Within PBEsol, the (100) surface of CaAg2Ga2 [P4/nmm] (8.6 Å film) is found to have a WF of 3.9 eV.
Gold at the indium position (Au_In) (site 1 of 2) in InVO4-I (1/4 substitution) was studied in LDA (remark: doubtful: it includes the strain energy of another functional's geometry), where its energy of substitution equals 5.6 eV.
The (11-20) surface plane of KNCO [R3m, rhombohedral] (10.4 Å thin film) was studied in r²SCAN, where its ionisation energy equals 5.7 eV.
The (100) surface plane of AuInTe2 (gold indium telluride) [P2_1, monoclinic] (20.5 Å thin film) was studied in HSE06, where its ionisation energy equals 5.4 eV.
Within LDA, the (100) surface plane of Sc2Si3 (scandium silicide) [Fdd2, orthorhombic] (4.5 Å thin film) is found to have a WF of 3.6 eV.
Neutral antisite titanium on the gallium sublattice (Ti_Ga) in Hf-Ti-Zn-Ga compound HfTiZnGa [I-4m2, tetragonal] (supercell size: 32 atoms) was studied in r²SCAN, where its average outward breathing displacement of the defect's nearest neighbours equals 0.003 Å and its largest displacement magnitude among host-lattice atoms equals 0.032 Å.
Within PBEsol, the (100) surface plane of Mo-Pd compound MoPd2 [Cmcm, orthorhombic] (8.2 Å thin film) is found to have a N(E) within ~0.2 eV of E_F of 1.368 states/eV per atom.
Within HSE06+D3, a sheet of In7GaSe8 (indium gallium selenide) [R3m, rhombohedral] (1-layer) is found to have a mean nearest-neighbor separation of 2.594 Å, a thickness d from the bottommost to the topmost atom of 5.423 Å and a lattice parameter along the a axis of 7.981 Å.
the Sr-Mg-Pt compound SrMg11Pt [P-1, triclinic] was studied in HSE06, where its N(E) within ~0.4 eV of E_F equals 0.428 states/eV per atom.
Within PBEsol, the (101) surface plane of Ca3Al2O6 (calcium aluminum oxide) [I4/mmm, tetragonal] (3.6 Å thin film) is found to have an E_vac − E_CBM of 2.3 eV.
Within HSE06, the (11-20) surface plane of La2LuScO6 (lanthanum lutetium scandium oxide) [P-6m2, hexagonal] (7.5 Å thin film) is found to have a theoretical min. direct gap of 4.216 eV.
Within SOGGA, the (11-20) surface of In3Ga2As2Sb3 [R3m] (4.4 Å film) is found to have an E_vac − E_CBM of 3.7 eV.
the W-Sn compound W3Sn [Pm-3n, cubic] was studied in r2SCAN-L, where its N(E) within ~0.4 eV of E_F equals 0.532 states/eV per atom.
Ir substituting for In (site 2 of 2) in γ-InSe [R3m] (1 in 14) was studied in r²SCAN (remark: doubtful: it includes the strain energy of another functional's geometry), where its energy of substitution equals 3.0 eV.
Neutral antisite aluminum on the zinc sublattice (Al_Zn) in Ca-Zn-Al compound Ca4ZnAl [P4/mmm, tetragonal] (supercell size: 24 atoms) was studied in LDA, where its N(E) within ~0.4 eV of E_F equals 0.745 states/eV per atom.
Within MACE-MPA-0 (machine-learned potential), La2Zr2GeO9 [C2/m, monoclinic] is found to have a formation enthalpy of -3.2 eV per atom.